{"formula": "Ru4Ni", "sg": "Immm", "case": "(001) surface, 19.6 Å film", "xc": "v2-sregTM", "theoretical VBM–CBM gap [eV]": 0.0}
{"formula": "orthorhombic ordered ZnSe₀.₁₂₅Te₀.₈₇₅", "sg": "Pmm2", "xc": "optPBE-vdW", "theoretical VBM–CBM gap [eV]": 0.8}
{"formula": "monoclinic Ca₃Co₄Ga₂", "sg": "C2/m", "xc": "HSE06", "theoretical VBM–CBM gap [eV]": 0.0}
{"formula": "Zn3Se2S", "sg": "I-4m2", "xc": "GW (G₀W₀@r²SCAN)", "theoretical VBM–CBM gap [eV]": 2.8}
{"formula": "BaCu2Si", "sg": "P63/mmc", "case": "(10-10) surface, 10.7 Å film", "xc": "HSE12s", "theoretical VBM–CBM gap [eV]": 0.0}
{"formula": "rhombohedral La₂Pd₆Al", "sg": "R3̄m", "case": "(0001) face, thickness t = 5.8 Å", "xc": "r2SCAN", "theoretical VBM–CBM gap [eV]": 0.0}
{"formula": "SnGe4CSi2", "sg": "P1", "xc": "revTPSS", "remark": "doubtful: the gap is so narrow that the bands may be crossed or inverted", "theoretical VBM–CBM gap [eV]": 0.0}
{"formula": "hexagonal WCo₅", "sg": "P6̄2m", "case": "(101̄0) face, thickness t = 11.3 Å", "xc": "PBEsol", "theoretical VBM–CBM gap [eV]": 0.0}
{"formula": "orthorhombic SrYAgSTe₂", "sg": "Cmcm", "case": "(010) face, thickness t = 7.1 Å", "xc": "HSE06", "theoretical VBM–CBM gap [eV]": 1.8}
{"formula": "Zr3NbBi", "sg": "C2/m", "xc": "HSEsol", "theoretical VBM–CBM gap [eV]": 0.0}
{"formula": "MgCdHgS₃", "case": "film, in (010) orientation,, ~8 Å slab cut parallel to the {100} planes of the tetragonal parent structure", "xc": "WC", "theoretical VBM–CBM gap [eV]": 1.8}
{"formula": "hexagonal Ba₄Zn₃F₁₄", "sg": "P6̄2m", "xc": "HSE06", "theoretical VBM–CBM gap [eV]": 7.4}
{"formula": "rhombohedral Ba₂CaBiO₆", "sg": "R3̄", "case": "(112̄0) face, thickness t = 6.1 Å", "xc": "HISS", "theoretical VBM–CBM gap [eV]": 0.0}
{"formula": "MgH2OCl2", "sg": "Pnma", "case": "(100) surface, 8.8 Å film", "xc": "BLYP", "theoretical VBM–CBM gap [eV]": 5.0}
{"formula": "tetragonal RhNi₄Cu₄", "sg": "I4/mmm", "case": "(100) face, thickness t = 7.6 Å", "xc": "r²SCAN+rVV10", "theoretical VBM–CBM gap [eV]": 0.0}
{"formula": "Hf5In2", "case": "(100) film, about 13 Å thick ({211} on the underlying cubic axes), with Zr for the outermost Hf", "xc": "r2SCAN", "theoretical VBM–CBM gap [eV]": 0.0}